{"compound": "cobalt silicide (Co5Si)", "space_group": "P4/mmm, No. 123", "method": "r²SCAN", "optical dielectric constant (real part, 633 nm)": -4.2, "absorptive part ε2 of the complex permittivity for 633 nm light": 21}
{"compound": "copper chromium titanium selenide (CuCrTiSe4)", "space_group": "Imma, No. 74", "method": "r²SCAN", "average Bader volume of Cu [Å^3]": 14.9, "average Bader volume of Cr [Å^3]": 10.8, "average Bader volume of Ti [Å^3]": 9.8, "average Bader volume of Se [Å^3]": 27.0}
{"compound": "Ba-Pd-Ga compound Ba2PdGa10", "space_group": "I4/mmm, No. 139", "method": "r²SCAN", "B0 [GPa]": 62}
{"compound": "La-Hf-Ti-Ir compound LaHfTiIr2", "space_group": "I-4m2, No. 119", "method": "r²SCAN", "La 5d projected DOS at the Fermi level (states/eV per La atom)": 1.20, "La 4f projected DOS at the Fermi level (states/eV per La atom)": 0.090, "Hf 5d projected DOS at the Fermi level (states/eV per Hf atom)": 0.90, "Ti 3d projected DOS at the Fermi level (states/eV per Ti atom)": 1.29, "Ir 5d projected DOS at the Fermi level (states/eV per Ir atom)": 0.24}